Task: estimate the DFT-r2SCAN result for an In atom (bonded to 5 O; 3.90 Å from the defect) at interstitial H (charge -1; as a hydroxyl; nearest metals Zn at 2.3 Å, Ga at 2.3 Å, Ga at 2.5 Å, Ga at 2.6 Å and Zn at 2.9 Å) in amorphous-phase InGaZnO4 (remark: such values missed their lab check, which had only other elements; a learned potential made the glass; it may ionize in a larger cell; metals trap two of the electrons, and in HSE06 such forms are almost never as stable as charge +1).
Answer: ¹¹⁵In quadrupolar coupling constant C_Q 299 MHz and electric-field-gradient (EFG) asymmetry η 0.63

Q: What does ωB97M-V//r2SCAN+rVV10 with a CCSD(T) cluster correction give for the reaction O-H* + BBr3 → O-BBr2* + HBr (first ligand exchange) on silanol-terminated SiO2(101) in the α-cristobalite structure, αOH = 4.9 OH/nm² (single silanols only) (periodic surface cell, 1.63 nm²) (remark: not checked against measurements)?
A: The adsorption energy before reaction (negative if bound) is -0.82 eV, the reaction energy from separated reactants to separated products is -0.78 eV, the reaction energy from separated reactants to adsorbed products, before desorption is -1.15 eV and the product desorption energy is 0.37 eV.